Calculated properties

Within DFT-r2SCAN, a nearest-neighbor As<sub>Si</sub>–Mg<sub>Si</sub> pair in 4H-SiC (4H polytype, charge +1, Cs symmetry, local vibrational mode: the 3rd highest of 4, mostly of atoms other than the defect's Mg, in a phonon gap) (remark: its lab check passed, but had no case like this) is found to have a harmonic vibrational frequency of 662 1/cm, a harmonic frequency with ²⁶Mg replacing ²⁴Mg at the defect's Mg site of 661 1/cm and an ω<sub>harm</sub> (one ¹²C → ¹³C, 2.10 Å from defect Mg) of 647 1/cm. A gain peak (mostly the antisymmetric C-H stretch of CH3 bonded to N) in the infrared difference spectrum (after less before, reacting groups only, field normal to the surface, 20 cm-1 line width) of the step O-Hf(C5H5)(NMe2)2* → O-HfH(C5H5)(NMe2)* + MeN=CH2 (earlier: HfCp(NMe2)3 binds at O-H and loses NMe2 as HNMe2) on SiO<sub>2</sub>(101) (α-cristobalite, 4.9 single silanols/nm²) (1.6 nm² cell) was studied in r2SCAN+rVV10 (remark: such values missed their lab check in r2SCAN+rVV10; the product may have lower forms), where its harmonic frequency equals 3111 1/cm. The band of the bend of CH bonded to two C and Ru (mixed with the skeletal bend at CH bonded to two C and Ru; the 6th highest in wavenumber of 6 such; 5 modes per cell) at the reacting site after the step Si-H* + RuCp2 → Si-Ru(C5H5)* + CpH on dimerized Si(100) slab (2×1 reconstruction, one terminal H per dimer atom) (1.2 nm² cell) was studied in rev-vdW-DF2 (remark: the product may have lower forms), where its intensity-weighted mean harmonic frequency equals 801 1/cm. Within DFT-PBEsol, the band of the N-H stretch of weakly hydrogen-bonded NH bonded to two Si (2 modes per cell) at the reacting site before the step Mo(CO)6 → Mo(CO)5* + CO on (0001) face of beta-Si<sub>3</sub>N<sub>4</sub> carrying 6.0 NH<sub>2</sub> sites and 6.0 NH sites per nm² (1.5 nm² cell) (remark: such values missed their lab check in r2SCAN+rVV10) is found to have an intensity-weighted mean harmonic frequency of 3161 1/cm. Within DFT-PBEsol, the band of the bend of OH bonded to Hf (one mode per cell) at the reacting site before the step O-H* + SiMe3(NMe2) → O-SiMe3* + HNMe2 on hydroxylated monoclinic HfO2(-111), with 2.3 terminal OH and 2.3 bridging OH per nm² (1.3 nm² cell) (remark: such values missed their lab check in r2SCAN+rVV10) is found to have a harmonic frequency of 685 1/cm. A gain peak (mostly the antisymmetric deformation of CH3 bonded to N; the higher in wavenumber of 2 such) in the infrared difference spectrum (after less before, reacting groups only, field normal to the surface, 20 cm-1 line width) of the step N-H* + Hf(NMe2)4 → N-Hf(NMe2)3* + HNMe2 on NH<sub>2</sub>/H-terminated AlN(10-10) (one NH<sub>2</sub> on each surface Al, one H on each surface N) (0.9 nm² cell) was studied in r2SCAN+rVV10 (remark: noisy force constants; the product may have lower forms), where its harmonic frequency equals 1482 1/cm. A nearest-neighbor In<sub>Ge</sub>–H<sub>i</sub> pair in Ge (at the measured lattice, charge 0, Cs symmetry, local vibrational mode: the highest of 3, mainly a stretch of Ge-H) was studied in RPBE (remark: the cell may be too small; rough, as the stretch pulls hard on its neighbours), where its harmonic frequency calculated in the 64-atom host supercell with one k-point equals 1856 1/cm. The band of the symmetric N-H stretch of weakly hydrogen-bonded NH2 bonded to Ga (6 modes per cell) on GaN(0001) with 0.75 ML NH<sub>2</sub> and 0.25 ML NH<sub>3</sub> on the top-layer Ga atoms (1.0 nm² cell) was studied in rev-vdW-DF2 (remark: the slab has an unscreened polarization field), where its intensity-weighted mean harmonic frequency equals 3339 1/cm. Within PBEsol at r2SCAN's lattice, the point defect C<sub>i</sub> in corundum (Al<sub>2</sub>O<sub>3</sub>) (charge 0, C1 symmetry, local vibrational mode: the 2nd highest of 2, an asymmetric Al-C-Al stretch) (remark: its lab check passed, but had no case like this) is found to have a harmonic vibrational frequency of 949 1/cm. The band of the up-and-down vibration of H bonded to three Mo (mixed with the in-plane vibration of H bonded to three Mo; one mode per cell) at the reacting site after the step EtSH → SEt* + H* (EtSH dissociates at a bond to H) on Mo(110) with no preadsorbed species (1.1 nm² cell) was studied in r2SCAN+rVV10 (remark: such values missed their lab check in r2SCAN+rVV10; the product may have lower forms), where its harmonic frequency equals 1244 1/cm and its harmonic wavenumber after deuteration (H → D) equals 884 1/cm. The point defect H<sub>i</sub> in hexagonal La<sub>2</sub>O<sub>3</sub> (charge +1, Cs symmetry, local vibrational mode: the 2nd highest of 3, a bend or wag of H across its bond to O) was studied in PBEsol at r2SCAN's lattice (remark: the structure may be metastable in r2SCAN), where its harmonic vibrational frequency equals 1172 1/cm. Within DFT-r2SCAN, a nearest-neighbor Li<sub>Ga</sub>–H<sub>i</sub> pair in β-Ga<sub>2</sub>O<sub>3</sub> in #12 (charge +1, at a 4-fold site of Ga, Cs symmetry, local vibrational mode: the 2nd highest of 2 found about its light atoms, a bend or wag of H across its bond to O) (remark: further local modes may be missing) is found to have a harmonic vibrational frequency of 876 1/cm and a harmonic wavenumber (⁶Li in place of ⁷Li at a nearby Li) of 879 cm-1.